DFT results

## C on Si's site near the interface of nitrided SiO2 on 4H-SiC(11-20), 3.7 Å into the 4H-SiC from interface 2, at a site bonded to 4 C
HISS results
remark: one site in one model; shallow levels aren't counted
lowest-formation-energy charge state with the Fermi level at the valence band edge of 4H-SiC: 1 e
equilibrium charge state at EF = EC in 4H-SiC: -1 e